DFT results

crystal & symmetry & case & theory & remark & result \\
\hline
amorphous SiOCN with 11 at.% H (Si40O40N18C10H14 model) & - & reaction Si-O + H2 → Si-H + H-O of one molecule with one Si-O bond, one typical bond, r = 1.62 Å, θ(Si–O–Si) = 120°, nearest neighbors of attacked Si: 3 O and 1 N, of leaving O: 2 Si & r2SCAN+rVV10 & this method missed its lab check on reaction energies; the glass is a bond-switching model; the attacked bond doesn't fully break & Gibbs energy of reaction ΔrG (25 °C, all partial pressures 1 bar) 2.27 eV; Gibbs energy of reaction ΔrG (400 °C, all partial pressures 1 bar) 2.76 eV; Gibbs energy of reaction ΔrG (900 °C, all partial pressures 1 bar) 3.41 eV \\
gaseous AsBr2 & - & name: arsenic dibromide & ωB97M-V//ωB97X-D3(BJ) & - & As 4p character of the orbital vacated on vertical ionization 71 %; Br 4p character of the orbital vacated on vertical ionization 28 %; r.m.s. radius of the orbital that loses an electron on vertical ionisation 1.8 angstrom \\
Mo-substituted Ru(0001) (one host atom replaced in the top layer) & - & - & BEEF-vdW on rescaled rev-vdW-DF2 geometries & the same calculation in rev-vdW-DF2 missed its lab check on pure metals & formation energy of substitutional Mo on the Ru site (referenced to the elemental solids) -0.23 eV; energy change on moving the impurity to this site from an equivalent site 4.2 Å below the surface -0.01 eV \\
reaction of adsorbed SiCH3 with adsorbed H to give adsorbed CH4 and adsorbed Si on the Si-terminated (110) surface of Mo3Si & - & - & RPBE//rev-vdW-DF2 & not checked against measurements & ΔrE for separately adsorbed species -0.19 eV \\
InGaZnO4 & P2/m & Li on Zn's site next to a vacancy of O, Ga and Zn ordered in rows, charge 0, spin 1/2, on the O site with 3 In and 1 Zn at a mean 2.12 Å, about Cs symmetry & HSE06 & this charge is never the stable one & total spin population on the Ga atoms 0.02 electrons; total spin population on the In atoms 0.47 electrons; total spin population on the Li atoms 0.04 electrons; total spin population on the O atoms 0.45 electrons; total spin population on the Zn atoms 0.01 electrons \\
LaF3(0001) & - & reaction La* + 3 F* + iPrOH(g) → La vacancy + LaF2(OiPr)(g) + HF(g) at a top La atom (originally bonded to 9 F), 1.33 nm² cell & HSE06-D3(BJ)//r2SCAN+rVV10 & r2SCAN+rVV10 missed its lab check on which materials etch & net reaction energy per atom removed 6.45 eV \\
reaction CHCHC* → C2H2* + C* on Ni/Si-terminated NiSi(010) (axes b < a < c) & - & - & r2SCAN+rVV10//rev-vdW-DF2 & the same calculation in rev-vdW-DF2 missed its lab check; the barrier may be too low, as DFT didn't follow the whole path & reaction barrier measured from the adsorbed reactant 1.36 eV \\
amorphous oxide with a metal composition of In:Ga:Zn = 5:1:6 & - & O atom (bonded to 2 In and 2 Zn; 3.90 Å from the defect) at interstitial H (charge -1; as a hydroxyl; nearest metals In at 2.6 Å, Zn at 2.6 Å, In at 2.7 Å, Zn at 2.7 Å and In at 2.8 Å) & LAK on r2SCAN geometries & such values missed their lab check; a learned potential made the glass; the structure isn't a minimum in HSE06; it may ionize in a larger cell; metals trap two of the electrons, and in HSE06 such forms are almost never as stable as charge +1 & C_Q(¹⁷O) -2.36 MHz \\
clean Si(001)-2×1, strained by −3.0% in its plane & - & reaction BH3(g) → BH2* + H* (dissociative adsorption) at the two atoms of one dimer (bare Si and bare Si), 2.22 nm² cell & r2SCAN+rVV10 & this method missed its lab check on barriers & activation barrier from the adsorbed state 0.08 eV; ΔETS with reactants at infinite separation as reference -2.04 eV; reverse barrier 0.04 eV \\
4H-SiC:Al (P63mc, 1.56% of C sites, [Al] = 7.6×10²⁰ cm⁻³) & - & periodic supercell, dopant charge state q = 0, h site next to 4 Si, undoped r2SCAN cell parameters, site point group 3m, SOC not included & TASK on r2SCAN geometries & not checked against measurements; another form is close in energy, and other methods may prefer it & band velocity relative to the undoped band's (corrected for the array's band folding, valence band, at the level that one hole per dopant would reach) 0.92; unfolded valence-band spectral weight retained at the filling level for one hole per dopant atom 80 %; share of the band on Al (valence band, at the level that one hole per dopant would reach) 0.3 %; share of the band on the replaced atom before doping (valence band, at the level that one hole per dopant would reach) 1.2 % \\
clean copper (111) surface & - & reaction Hf(NMe2)4 → C8H23HfN4* + H* (by C-H scission; Hf(NMe2)4 = tetrakis(dimethylamido)hafnium) at a full inhibitor layer of 2,2,6,6-tetramethyl-3,5-heptanedione (enol) (bound by Hthd → C11H19O2* + ½ H2; 1.3 per nm²), 10 Pa gas pressure, 1.48 nm² cell & transition-state theory on r2SCAN+rVV10 & not checked against measurements; the inhibitors move aside, over an unknown barrier; with estimated vibrations & log10 of the forward prefactor in s⁻¹ at 250 °C, with the adsorbed state as the initial state 9.9; base-10 logarithm of the unimolecular rate constant from the adsorbed state in s⁻¹ at 250 °C -0.4 \\
substrate-free HfO2 film with a thickness of 5 cation layers, cut parallel to the (111) plane of the polar Pca21 crystal & - & polar c axis, +3% in-plane biaxial strain, unpassivated & r2SCAN+rVV10 & not checked against measurements; the k-mesh can miss a band edge & ionization potential E_vac − E_VBM at the positively polarized surface 6.15 eV; IE of the P⁻ face 6.96 eV; electron affinity (EA) on the face with positive polarisation charge 2.46 eV; electron affinity of the negative polar surface 3.27 eV; calculated E_gap (counting any surface states) 3.69 eV \\
alpha-Ti & P63/mmc & boron interstitial defect, at the lowest point of the migration energy curve & r2SCAN & the same calculation in PBEsol missed its lab check & relaxation volume 10.2 Å^3 \\
clean (111) surface of platinum & - & one impact of a neutral 14.3 eV Xe atom, incident axis tilted 45° from the surface normal, two top-layer Pt atoms 0.92 and 1.05 Å off axis, slab T = 0 K, depth from the top host atom (+ below, − above) & r2SCAN molecular dynamics & one trajectory, not a mean & Ek(projectile) at t = 1.3 fs 14.35 eV; Ek(projectile) at t = 16.5 fs 14.38 eV; Ek(projectile) at t = 30.6 fs 14.42 eV; Ek(projectile) at t = 44.8 fs 14.33 eV; Ek(projectile) at t = 59 fs 13.95 eV; Ek(projectile) at t = 73.6 fs 12.16 eV \\
hydroxylated ZrO2(-111) in the monoclinic phase, with 4.5 bridging OH/nm² & - & inhibitor layer of trimethoxy(propyl)silane (bound by Si(nPr)(OMe)3 + H* → SiC5H13O2* + CH4O), supercell area of 1.33 nm² & r2SCAN+rVV10 & this method missed its lab check on layers' densities and losses; sensitive to the site & saturation coverage, until sites run out or further molecules gain over 1.0 eV less than the first 2.3 molecules per nm² \\
amorphous Al2O3 surface with an OH density of 7.2 nm⁻² & - & reaction O-H* + WF6 → O-WF5* + HF at a full inhibitor layer of aniline (bound by aniline + OH* → C6H6N* + H2O; 4.5 per nm²), less one molecule per cell,, supercell area of 1.11 nm² & rev-vdW-DF2//r2SCAN+rVV10 & not checked against measurements; from a constrained structure, not a true saddle; one patch of a glass that a learned potential made; the slab has a lower form; the true top may be higher & ΔE‡ relative to the separated reactants 1.13 eV; Ea from the adsorbed state 1.64 eV; ETS(inhibited) − ETS(uninhibited), each at its best site 1.59 eV \\
gas-phase reaction CoCp(CO) + SiH3NHSiH3 → CoH(N(SiH3)2)Cp(CO) & - & second reactant: a molecular model of an imide bridge; surface modeled: silicon nitride & transition-state theory with Eckart tunneling on PW6B95-D3(BJ)//ωB97X-D3(BJ) & not checked against measurements; needs a change of spin, so may be far slower & log10 of the high-pressure rate constant k∞ (cm³ molecule⁻¹ s⁻¹) on the singlet potential energy surface at T = 100 °C -28.9; log10 of the high-pressure rate constant k∞ (cm³ molecule⁻¹ s⁻¹) on the singlet potential energy surface at T = 200 °C -26.3; log10 of the high-pressure rate constant k∞ (cm³ molecule⁻¹ s⁻¹) on the singlet potential energy surface at T = 300 °C -24.6; log10 of the high-pressure rate constant k∞ (cm³ molecule⁻¹ s⁻¹) on the singlet potential energy surface at T = 400 °C -23.4 \\
gallium dangling bond back-bonded to three nitrogen atoms near the interface of Al2O3 with the (0001) surface of Al0.25Ga0.75N & - & 0.9 Å into the Al0.25Ga0.75N from interface 1, the Ga face, (0001), of Al0.25Ga0.75N against Al2O3, total charge 0, reaction: Ga• + HF → Ga-F + H & HSE06 + transition-state theory with a kT/h prefactor & one path at one site in one model; the released atom ends up bonded, not free; the reactants have a lower arrangement; not checked against measurements & log10 of the ZPE-corrected forward rate constant in s⁻¹ at 125 °C 4.2; log10 of the ZPE-corrected forward rate constant in s⁻¹ at 400 °C 8.0 \\
the aqueous cleavage of the Ge-Si bond of Ge(SiH3)(OH)2-SiH3 (a cluster model of SiGe) by H2F3⁻ & - & 3 further explicit waters, etchant at 1 mol/L, direct path with no adduct & PBE0-D3(BJ)/SMD//B3LYP-D4 & this method missed its lab check & reactant-complex free energy at 25 °C, referenced to the free reactants 14.3 kJ mol⁻¹; G_rel(TS1) for Ge-F formation, Ge-Si scission and H transfer (T = 25 °C, separated reactants = 0) 136.9 kJ mol⁻¹; relative free energy of the post-cleavage intermediate carrying a new group on its center (25 °C, sum of isolated reactants set to zero) 130.0 kJ mol⁻¹; free energy at 25 °C of the second activated complex (2 hydrogen transfers) relative to the sum of the individual reactant free energies 133.6 kJ mol⁻¹; ΔG of the product complex vs. separated reactants (25 °C) -1.9 kJ mol⁻¹ \\
interstitially dissolved H at the Σ3 (111)[1-10] symmetric tilt grain boundary in CsCl-type RuAl & - & 6.49 solutes per nm² of boundary & r2SCAN & - & closest H-Ru approach 1.68 angstrom; closest H-Al approach 1.91 angstrom; net atomic charge of the H solute from Bader analysis -0.52 e; increase in normal expansion over the pure, solute-free grain boundary 0.14 angstrom \\
α-cristobalite SiO2(101) with 4.9 single silanols per nm² & - & etch step (*O)SiF3 + H2(g) → *OH + SiHF3(g) (H2 breaking the last Si-O back bond; once the site has reacted with 2 HF), 1.63 nm² cell & rev-vdW-DF2//r2SCAN+rVV10 & not checked against measurements & adsorption energy of the pre-reaction complex (negative if exothermic) -0.05 eV; reaction energy from separated reactants to separated products 1.05 eV; energy of the adsorbed products relative to the separated reactants 0.88 eV; E_des of the gaseous product 0.18 eV \\
Cl segregated at the Σ9 (114)[1-10] symmetric tilt grain boundary in fcc Ir & - & one segregated atom for every 1.25 nm² of boundary & r2SCAN & only its sign was checked against measurements; the parted cell's thin grains changed as it relaxed & ΔW_sep per solute atom (Rice-Wang), solute at the most stable site of either fracture surface, negative for embrittlement -4.70 eV; ΔW_sep (solute at its lowest-energy fracture-surface site) -0.60 J/m^2 \\
bare TiN(100) & - & reaction Ru(tmm)(CO)3 → Ru(tmm)(CO)2* + CO* (Ru(tmm)(CO)3 = tricarbonyl(trimethylenemethane)ruthenium) at a full inhibitor layer of ethanol (bound by EtOH → C2H5O* + ½ H2; 6.7 per nm²), 1.78 nm² cell, gas at 10 Pa & transition-state theory on rev-vdW-DF2//r2SCAN+rVV10 & not checked against measurements; with estimated vibrations & log10 of the reverse rate constant in s⁻¹ at 250 °C 0.4 \\
perovskite-type ScRh3B & - & structure optimized with r2SCAN & PBEsol + Boltzmann transport with a constant relaxation time & the same calculation in r2SCAN missed its lab check on Hall coefficients for a constant mean free path & ordinary Hall coefficient R0 in the weak-field limit at 295 K (negative for electron-like carriers) 2.56 ×10⁻¹⁰ m³/C \\